Computed values

thermally driven ALD of ruthenium on ruthenium (0001) with Ru(C5H7O2)3, NH$_{3}$ and H$_{2}$ dosed in that order, doses: 10 Pa for 2 s then 100 Pa for 10 s then 100 Pa for 10 s, with 5 s purges, acac: acetylacetonate | a mean-field microkinetic model on r2SCAN+rVV10//rev-vdW-DF2 (worse than guessing on published processes) (remark: this model missed its lab check; the model has no sink for the precursor's carbon, so any that stays limits growth; no growth of Ru, with solid C favoured; that may be false, as this functional puts deposition too far uphill) | net Ru growth per cycle at 100 °C 0.00 atoms/nm²